Computed values

crystal & symmetry & method & remark & energy of formation [eV per atom] & lab value \\
\hline
BP & P-6m2 & DFT-r2SCAN & - & 0.99 & BP (phase not stated): formation enthalpy -27.6 kcal/mol (298 K, crystalline, fluorine bomb calorimetry) \\
In7AlN4P4 & P3m1 & r2SCAN-L & - & -0.09 & - \\
Ag9Cu & P4/mmm & DFT-PBEsol & - & 0.02 & - \\
WMoCSi & Pmm2 & DFT-PBEsol & - & -0.02 & - \\
MgY2Rh & P4/mmm & DFT-PBEsol & - & -0.45 & - \\
Ge2Sn2S3Te & Amm2 & r2SCAN+rVV10 & - & -0.25 & - \\
Sc2PdAl3 & R-3m & DFT-HSE06 & - & -0.79 & - \\
Y4Cu3Ir & Im-3m & optB88-vdW & doubtful: it includes the strain energy of another functional's geometry & -0.48 & - \\
HfTa2Ge2Si4 & C222 & AM05 & doubtful: it includes the strain energy of another functional's geometry & -0.55 & - \\
PtAlO4 & Cmmm & rSCAN & - & -1.71 & - \\
Nb2W2RuC5 & P3m1 & DFT-HSE06 & doubtful: it includes the strain energy of another functional's geometry & -0.05 & - \\
TiSi4C5 & R3m & PET-OMat-S+D3(BJ) (machine-learned potential) & - & -0.21 & - \\
GeIrF6 & R-3 & DFT-PBEsol & - & -1.66 & - \\
Ta2TiMoP4 & Pmm2 & rMS-RPBEl & doubtful: it includes the strain energy of another functional's geometry & -0.87 & - \\
Sc2RuFe & P4/mmm & DFT-PBEsol & - & -0.27 & - \\
TaSi2C3 & Imm2 & DFT-PBEsol & - & 0.08 & - \\
MgGaAlO4 & R3m & MACE-MPA-0 (machine-learned potential) & - & -2.61 & - \\
TaMo2Pt & P4_2/mmc & DFT-PBEsol & - & -0.22 & - \\
Al4BAs3Sb2 & Cm & DFT-r2SCAN & - & -0.30 & - \\
In3Ga2Al2P7 & I-4m2 & DFT-HSE06 & - & -0.48 & - \\
SrNiSO6 & P312 & DFT-HSE06 & - & -1.44 & - \\
HfRePtSe6 & P3m1 & mBEEF & doubtful: it includes the strain energy of another functional's geometry & -0.50 & - \\
HgHBr & P1 & optB88-vdW & - & -0.44 & - \\
MnCo2In3 & Cmmm & DFT-r2SCAN & - & -0.04 & - \\
CaHfN2 & P4/nmm & PET-MAD-S 1.6 (machine-learned potential) & - & -1.64 & - \\
Ti2TaVC4 & P2/m & MS0 & doubtful: it includes the strain energy of another functional's geometry & -0.69 & - \\
AuNCO & Cmcm & r2SCAN+D3(BJ) & - & 0.38 & - \\
Ca2LaNbO6 & I4/m & BEEF-vdW & - & -3.02 & - \\
Sn3Cd2HgTe6 & P3m1 & DFT-r2SCAN & - & -0.21 & - \\
Hf2WC3 & P-3m1 & DFT-PBEsol & - & -0.68 & - \\
Ba2Al4Si3Ge & P-4m2 & PET-MAD-S 1.6 (machine-learned potential) & - & -0.31 & - \\
AgHg2InS4 & I-42m & DFT (LDA) & - & -0.40 & - \\